Simulation summary

Crystal & Space group & Case & Functional & Remark & Result & lab value \\
\hline
tetragonal TaNbRh6 & P4/mmm, #123 & - & rSCAN & - & density of states N(E) averaged over approximately EF ± 0.2 eV 0.504 states/eV per atom & - \\
monoclinic PbSn2ZnS4 & P2/m, #10 & - & PBEsol & - & density of states N(E) averaged over approximately EF ± 0.2 eV 0.101 states/eV per atom & - \\
tetragonal Ir2PtGa3 & P4/mmm, #123 & - & HSE06 & - & density of states N(E) averaged over approximately EF ± 0.2 eV 0.339 states/eV per atom & - \\
tetragonal Nb5Ir4Pd & P4/mmm, #123 & +2% uniaxial strain along [001], other dimensions held & r2SCAN & - & density of states N(E) averaged over approximately EF ± 0.2 eV 0.808 states/eV per atom; elastic strain energy 7.897 meV per atom; uniaxial normal stress (compression negative) 8.296 GPa & - \\
orthorhombic WP2 & Cmc2_1, #36 & +4.5% shear strain between [001] and [100] & HSE06 & - & density of states N(E) averaged over approximately EF ± 0.2 eV 0.120 states/eV per atom & - \\
monoclinic Ta2MoGe2Si4 & C2, #5 & at 6 GPa & r2SCAN & - & density of states N(E) averaged over approximately EF ± 0.2 eV 0.289 states/eV per atom & - \\
cubic PdCd & Pm-3m, #221 & - & rSCAN & - & density of states N(E) averaged over approximately EF ± 0.2 eV 0.382 states/eV per atom & - \\
cubic RuPt & Pm-3m, #221 & on the lattice of RuAl & HSE06 & - & density of states N(E) averaged over approximately EF ± 0.2 eV 0.680 states/eV per atom; average band velocity magnitude at EF 7.648 10⁵ m/s & - \\
orthorhombic Si4CSn3 & Pmm2, #25 & +1% biaxial strain in the (001) plane & TM & - & density of states N(E) averaged over approximately EF ± 0.2 eV 0.153 states/eV per atom & - \\
monoclinic Ni3PdSn3 & Cm, #8 & - & optPBE-vdW & - & density of states N(E) averaged over approximately EF ± 0.2 eV 0.594 states/eV per atom & - \\
hexagonal Sr2Ag2PSb & P-6m2, #187 & - & LDA & - & density of states N(E) averaged over approximately EF ± 0.2 eV 0.039 states/eV per atom & - \\
orthorhombic Zr4N3 & Cmmm, #65 & -2.4% biaxial strain in the (001) plane & r2SCAN & - & density of states N(E) averaged over approximately EF ± 0.2 eV 0.353 states/eV per atom; elastic strain energy 22.02 meV per atom; mean in-plane stress σ∥ (positive = tensile) -10.69 GPa & - \\
orthorhombic RuWO5 & Amm2, #38 & - & r2SCAN & - & density of states N(E) averaged over approximately EF ± 0.2 eV 0.235 states/eV per atom & - \\
rhombohedral HfPd4Al3 & R-3m, #166 & -2% biaxial strain in the (0001) plane & r2SCAN & - & density of states N(E) averaged over approximately EF ± 0.2 eV 0.480 states/eV per atom; elastic strain energy 8.163 meV per atom; mean in-plane stress σ∥ (positive = tensile) -4.175 GPa & - \\
hexagonal Sc3RhPd2Ga3 & P-62m, #189 & - & PBEsol & - & density of states N(E) averaged over approximately EF ± 0.2 eV 0.660 states/eV per atom & - \\
L12 FePt3 & Pm-3m, #221 & +1.6% biaxial strain in the (001) plane & PBEsol & not the ground state & density of states N(E) averaged over approximately EF ± 0.2 eV 1.194 states/eV per atom; average band velocity magnitude at EF 3.013 10⁵ m/s; electron spin polarization in an energy window around EF -41.05 %; maximum local spin moment 3.211 μB; elastic strain energy 6.900 meV per atom; mean in-plane stress σ∥ (positive = tensile) 4.618 GPa & unstrained FePt3 (Cu3Au type, Pm-3m): ordered moment 3.3 μB (for Fe, atomically ordered, neutron diffraction) \\
tetragonal CdSc2Zr & P4/mmm, #123 & - & HSE06 & - & density of states N(E) averaged over approximately EF ± 0.2 eV 0.533 states/eV per atom; average band velocity magnitude at EF 3.890 10⁵ m/s & - \\
rhombohedral CaSn2 & R-3m, #166 & - & AM05 & - & density of states N(E) averaged over approximately EF ± 0.2 eV 0.218 states/eV per atom; average band velocity magnitude at EF 4.768 10⁵ m/s & - \\
mitrofanovite Pt3Te4 & - & at 2 GPa & SOGGA & - & density of states N(E) averaged over approximately EF ± 0.2 eV 0.310 states/eV per atom & - \\
orthorhombic RuIr4Ni & Amm2, #38 & on the lattice of RuCo4Ni & PBEsol & - & density of states N(E) averaged over approximately EF ± 0.2 eV 0.963 states/eV per atom & - \\
orthorhombic NiSi & Pmmn, #59 & +1.8% shear strain between [010] and [100] & HSEsol & - & density of states N(E) averaged over approximately EF ± 0.2 eV 0.188 states/eV per atom; average band velocity magnitude at EF 8.274 10⁵ m/s & - \\
rhombohedral WSnS2Se2 & R3m, #160 & at 1.5 GPa & r2SCAN+D3(BJ) & - & density of states N(E) averaged over approximately EF ± 0.2 eV 0.134 states/eV per atom & - \\
hexagonal ZrRuSi & P-62m, #189 & - & PBEsol & - & density of states N(E) averaged over approximately EF ± 0.2 eV 0.463 states/eV per atom & - \\
tetragonal SrFe2Se4 & I4/m, #87 & +2.4% biaxial strain in the (001) plane & PBEsol+SOC & - & density of states N(E) averaged over approximately EF ± 0.2 eV 0.716 states/eV per atom; maximum local spin moment 0.577 μB; maximum absolute m_orb over all atomic sites 0.059 μB & - \\
Au5Sn & R32 & +1.5% shear strain between [0001] and [1-100] & r2SCAN & - & density of states N(E) averaged over approximately EF ± 0.2 eV 0.267 states/eV per atom; shearing stress 0.432 GPa & - \\
hcp Gd & - & - & HSE06 & - & density of states N(E) averaged over approximately EF ± 0.2 eV 0.496 states/eV per atom; electron spin polarization in an energy window around EF 0.50 %; maximum local spin moment 7.137 μB & ordered moment 6.44 μB (single crystal, for Gd, local 4f moment by spin density integration, below saturation at unstated measurement temperature, excludes conduction electron polarization, polarized neutron diffraction) \\
rhombohedral Ru3Co2Al5 & R-3m, #166 & at 3 GPa & LAK & - & density of states N(E) averaged over approximately EF ± 0.2 eV 0.446 states/eV per atom & - \\
CoPtAs & F-43m & on the lattice of CoNiAs & rSCAN & - & density of states N(E) averaged over approximately EF ± 0.2 eV 0.474 states/eV per atom; average band velocity magnitude at EF 4.725 10⁵ m/s; electron spin polarization in an energy window around EF 55.04 %; maximum local spin moment 0.435 μB & - \\
tetragonal FePd6Sb & P4/mmm, #123 & - & LDA & - & density of states N(E) averaged over approximately EF ± 0.2 eV 0.823 states/eV per atom; electron spin polarization in an energy window around EF -43.33 %; maximum local spin moment 3.216 μB & - \\
tetragonal UAuSb2 & P4/nmm, #129 & - & PBEsol+SOC & not the ground state; doubtful & density of states N(E) averaged over approximately EF ± 0.2 eV 1.592 states/eV per atom; maximum local spin moment 1.617 μB; maximum absolute m_orb over all atomic sites 2.358 μB & - \\
Ag4Mg5Al & P4/mmm & - & r2SCAN & - & density of states N(E) averaged over approximately EF ± 0.2 eV 0.280 states/eV per atom & - \\
tetragonal CaLiSb2 & I4/mmm, #139 & - & HSE06 & - & density of states N(E) averaged over approximately EF ± 0.2 eV 0.407 states/eV per atom & - \\